Computed values

* [BaCl(OH)(H₂O)₇] (solvent: water), distorted tricapped trigonal prismatic, singlet: B3LYP-D4/C-PCM with no outer waters barium–chlorine bond length 3.200 angstrom, distance from Ba to the nearest coordinated water oxygen 2.783 angstrom, greatest barium–oxygen bond length to an aqua ligand 2.899 angstrom, bond length R(Ba–OH) 3.308 angstrom